Computed values

When ordered CsAu₂As₀.₅P₀.₅ (Amm2) is calculated with DFT (LDA) (remark: doubtful: it includes the strain energy of another functional's geometry), the energy of mixing from CsAu2P and CsAu2As in the Cmcm structure is 4.379 meV/atom.